{"compound": "OH-terminated m-HfO₂(1̄11) (terminal OH: 2.3 nm⁻², bridging OH: 2.3 nm⁻²)", "system": "surface Hf atom (bonded to 6 O, and to F of the adsorbate; 1.6 Å below the adsorbate-free surface's top heavy atom) beside intact adsorbed CF2, adsorbate coverage of 0.76 per nm²", "method": "r²SCAN ΔSCF on r²SCAN+rVV10 geometries", "remark": "its lab check passed, but had no case like this; at best metastable, as a reacted form is lower; a bond of the surface opens; less sure for a transition metal in a compound", "core-level Hf 4f7/2 binding-energy shift (relative to the substrate's own line) [eV]": 0.36, "initial-state part of the Hf 4f7/2 shift (relative to the substrate's own line) [eV]": 0.22, "final-state (screening) part of the Hf 4f7/2 shift (relative to the substrate's own line) [eV]": 0.14}